{"compound": "CaYS2", "space_group": "P4/mmm", "method": "DFT-r2SCAN", "in-plane ρ_0 × λ (⊥ c) [10⁻¹⁶ Ω m²]": 16.79, "out-of-plane (c-axis) ρλ product [10⁻¹⁶ Ω m²]": 18.80}
{"compound": "SrPdAu4", "space_group": "P-6m2", "method": "DFT-PBEsol", "in-plane ρ_0 × λ (⊥ c) [10⁻¹⁶ Ω m²]": 19.98, "out-of-plane (c-axis) ρλ product [10⁻¹⁶ Ω m²]": 16.34, "Poisson's ratio (Voigt–Reuss–Hill average)": 0.334, "isotropic aggregate V_P [km/s]": 3.637, "v_t (polycrystal) [km/s]": 1.817, "θ_D^el [K]": 223.1}
{"compound": "intermetallic TiCuAl₂", "space_group": "P4/mmm", "method": "DFT-r2SCAN", "in-plane ρ_0 × λ (⊥ c) [10⁻¹⁶ Ω m²]": 15.55, "out-of-plane (c-axis) ρλ product [10⁻¹⁶ Ω m²]": 9.948}
{"compound": "Sr3CaCu2", "space_group": "P4/mmm", "method": "DFT-PBEsol", "in-plane ρ_0 × λ (⊥ c) [10⁻¹⁶ Ω m²]": 16.61, "out-of-plane (c-axis) ρλ product [10⁻¹⁶ Ω m²]": 16.99, "Poisson's ratio (Voigt–Reuss–Hill average)": 0.249, "isotropic aggregate V_P [km/s]": 3.387, "v_t (polycrystal) [km/s]": 1.957, "θ_D^el [K]": 204.5}
{"compound": "intermetallic AgZn₂Al", "space_group": "I-4m2", "method": "DFT-r2SCAN", "in-plane ρ_0 × λ (⊥ c) [10⁻¹⁶ Ω m²]": 7.329, "out-of-plane (c-axis) ρλ product [10⁻¹⁶ Ω m²]": 9.406}
{"compound": "intermetallic SrIr₅", "space_group": "P6/mmm", "method": "DFT-PBEsol", "remark": "doubtful", "in-plane ρ_0 × λ (⊥ c) [10⁻¹⁶ Ω m²]": 8.579}
{"compound": "Ge2 Rh1 Si1 Sr1", "space_group": "I4mm", "method": "DFT-PBEsol", "in-plane ρ_0 × λ (⊥ c) [10⁻¹⁶ Ω m²]": 19.80, "out-of-plane (c-axis) ρλ product [10⁻¹⁶ Ω m²]": 13.19, "Poisson's ratio (Voigt–Reuss–Hill average)": 0.293, "isotropic aggregate V_P [km/s]": 4.962, "v_t (polycrystal) [km/s]": 2.685, "θ_D^el [K]": 334.1}
{"compound": "intermetallic Pt₂Cu", "space_group": "I4/mmm", "method": "DFT-r2SCAN", "in-plane ρ_0 × λ (⊥ c) [10⁻¹⁶ Ω m²]": 5.328, "out-of-plane (c-axis) ρλ product [10⁻¹⁶ Ω m²]": 7.774}